{"formula": "thermal ALD of NiAl on Al/Ni-terminated NiAl(110) from NiCp(NO), then Al(CH3CH(CH2)CH3)3", "case": "doses: 10 Pa for 2 s then 100 Pa for 10 s, with 5 s purges", "xc": "a mean-field microkinetic model on rev-vdW-DF2 (worse than guessing on published processes)", "remark": "this model missed its lab check; the model has no sink for the precursor's carbon, so any that stays limits growth; no growth of NiAl, with solid Al2O3 favoured; that may be false, as this functional puts deposition too far uphill; the co-reactant alone keeps depositing its own metal; not yet steady", "net Al growth per cycle (400 °C) [atoms/nm²]": 0.042, "net Ni growth per cycle (400 °C) [atoms/nm²]": 0.00}